When SrSnV$_2$O$_8$ (P-3m1, No. 164) is calculated with DFT (r2SCAN) (remark: without LO-TO splitting), the highest Γ-point phonon frequency is 983 1/cm. When B2AsSb (P-4m2) (+4.5% shear strain between [100] and [001]) is calculated with DFT-PBEsol (remark: without LO-TO splitting), the highest Γ-point phonon frequency is 680 1/cm. When Cd5S2Se3 (R3m) is calculated with DFT-PBEsol (remark: without LO-TO splitting), the highest Γ-point phonon frequency is 287 1/cm. When TiNiPd$_2$ (P4/mmm, No. 123) (pressure: 6 GPa) is calculated with DFT-PBEsol (remark: without LO-TO splitting), the highest Γ-point phonon frequency is 249 1/cm.